Task: estimate the CCSD(T)//PBE0-D3(BJ) result for the gas-phase reaction Cr(CO)5(PF3) → Cr(CO)5 + PF3.
Answer: DH_298 (bond dissociation enthalpy) 178.3 kJ mol⁻¹

Q: What does ωB97M(2)//PBE0-D3(BJ) give for the gas-phase reaction SiH3(OH) → SiH3 + OH (remark: not checked against measurements)?
A: The DH_298 (bond dissociation enthalpy) is 515.6 kJ mol⁻¹.